SiC (space group P63mc), Mo on Si's site at the Si core of the basal 30° Shockley partial, 4H polytype, Burgers vector 1/3⟨1-100⟩, line along ⟨11-20⟩, glide plane (0001), core structure: glide set, with its core atoms paired along the line, one defect per 12.3 Å of line
functional: r²SCAN
nearest-neighbor distance of Mo in bulk, q = 0: 2.03 angstrom
net charge on the molybdenum atom from Löwdin population analysis, for the bulk defect with total charge 0: 0.96 e
Hirshfeld magnetic moment of Mo in the bulk in charge state 0: 1.46 μB
relaxation volume in the bulk, charge state 0: 7.7 Å^3

an extra Mo atom in amorphous ZrSiO4, charge +1, mean over cells' lowest sites
functional: r²SCAN
remark: this method missed its lab check; a learned potential made the glass
distance from Mo to its nearest neighbor: 2.10 angstrom

an extra Mo atom in amorphous Al2SiO5, charge +1, mean over cells' lowest sites
functional: r²SCAN
remark: this method missed its lab check; a learned potential made the glass
distance from Mo to its nearest neighbor: 2.19 angstrom